DFT results

Within HSE12, a nitrogen substitutional on oxygen (site 1 of 3) in WPO₅ (C2/c, monoclinic) (sublattice concentration 1/20) is found to have a density of states within about 0.4 eV of the Fermi level of 0.175 states/eV per atom.

Co3Ni3Cu4 (P3m1) was studied in DFT (PBEsol), where its density of states within about 0.4 eV of the Fermi level equals 0.841 states/eV per atom, its spin polarisation near the Fermi level equals -44.36 % and its largest spin moment on one atom equals 1.730 μB.

Y₃NbO₇ (C222₁, orthorhombic) was studied in DFT (PBEsol), where its mean electron mass equals 1.13 electron masses.

Within DFT-LDA, a neutral Te interstitial in CdZnTe2 (R3m) (under -3% of biaxial strain in the (0001) plane ({111} on the underlying cubic axes), 28-atom cell, from the pure elements) (remark: doubtful: it includes the strain energy of another functional's geometry) is found to have a defect formation energy of 1.79 eV.

The (100) surface of FePtCu (Imm2) (6.7 Å film) was studied in AM05, where its density of states within about 0.2 eV of the Fermi level equals 0.707 states/eV per atom, its spin polarisation near the Fermi level equals -48.22 % and its largest spin moment on one atom equals 3.162 μB.

Within vdW-DF, an arsenic substitutional on sulfur in Zn₄SSe₃ (P4̄3m, cubic) (sublattice concentration 1/4) (remark: doubtful: it includes the strain energy of another functional's geometry) is found to have a substitution energy of 2.58 eV.

A neutral Te vacancy (site 2 of 2) in Ge4SeTe3 (Pm) (32-atom cell) was studied in HSE06 hybrid DFT, where its calculated widest gap near the Fermi level equals 0.497 eV and its calculated gap between filled and empty levels equals 0.497 eV.

GaAl₃As₃Sb (Pmm2, orthorhombic) was studied in DFT-LDA, where its calculated widest gap near the Fermi level equals 0.743 eV and its calculated gap between filled and empty levels equals 0.743 eV.

An iodine substitutional on tellurium (site 1 of 2) in Y₈GeP₃Te₄ (R3̄m, rhombohedral) (sublattice concentration 1/8) was studied in HSE06 hybrid DFT, where its density of states within about 0.4 eV of the Fermi level equals 0.297 states/eV per atom.

Within PET-OMat-S+D3(BJ) (machine-learned potential), MgVO₃ (Cmcm, orthorhombic) (remark: without LO-TO splitting) is found to have a top optical phonon of 966 cm⁻¹.

Within r2SCAN meta-GGA, a manganese substitutional on cadmium (next to 1 S and 3 Te) in MgCdSTe (R3m, rhombohedral) (sublattice concentration 1/8) is found to have a calculated widest gap near the Fermi level of 0.669 eV and a calculated gap between filled and empty levels of 0.669 eV.

Neutral antisite antimony on the niobium sublattice (site 2 of 5) in TaNb₁₂Sb₃ (Pmmm, orthorhombic) (32 atoms per supercell) was studied in HSE03 (remark: doubtful: the average over energy may be far from the value at the Fermi level itself, and can even change the other way), where its density of states within about 0.4 eV of the Fermi level equals 0.576 states/eV per atom.

Within DFT (PBEsol), neutral antisite platinum on the hafnium sublattice in HfPt₂Ag (P4/mmm, tetragonal) (32 atoms per supercell) is found to have a density of states within about 0.4 eV of the Fermi level of 0.325 states/eV per atom.

Au₃InSbBi (P2₁/m, monoclinic) was studied in HSE06 hybrid DFT (remark: doubtful: it includes the strain energy of another functional's geometry), where its energy of formation equals -0.03 eV per atom.

Within r2SCAN+D3(BJ)-ATM, Rb₂YScS₄(112̄0) (P3̄m1, trigonal) (5.9 Å slab) is found to have a calculated smallest direct gap of 1.841 eV.

BaSnF₆ (barium hexafluorostannate) (Fm3̄m, cubic) was studied in HSE12, where its calculated widest gap near the Fermi level equals 8.783 eV and its calculated gap between filled and empty levels equals 8.783 eV.

A neutral gallium monovacancy in In₅Ga₂Sn₄ (C2/m, monoclinic) (supercell size: 33 atoms, reference: pure elements) was studied in r2SCAN+D3(BJ)-ATM, where its defect formation energy equals 0.07 eV.

A neutral tantalum monovacancy in Ti₆Ta₂Mo (P3̄, trigonal) (27 atoms per supercell) was studied in HSE06 hybrid DFT, where its density of states within about 0.4 eV of the Fermi level equals 0.750 states/eV per atom.

Within rVV10, MgS2C2O6F6 (R-3) is found to have an elastic constant C33 of 37.11 GPa, an elastic constant C44 of 7.94 GPa and a Poisson's ratio (Hill average) of 0.191.

Within N12, a (010) thin film of CN (about 11 Å thick, with germanium in place of the outermost carbon) is found to have a work function of 4.55 eV.

The (001) surface of RbHgBr3 (C2/m) (5.1 Å film) was studied in r2SCAN meta-GGA, where its electron affinity equals 3.66 eV.

Ag3AuSn4 (Cmce) was studied in r2SCAN meta-GGA, where its volume equals 23.1 Å³ per atom.

Within optB88-vdW, Sr₂ZnPAs(100) (Cmc2₁, orthorhombic) (8.4 Å slab) is found to have an electron affinity of 2.86 eV.

A (001) thin film of CaO₂ (calcium dioxide) (about 14 Å thick, with barium in place of the outermost calcium) was studied in DFT-LDA, where its calculated band gap equals 0.64 eV.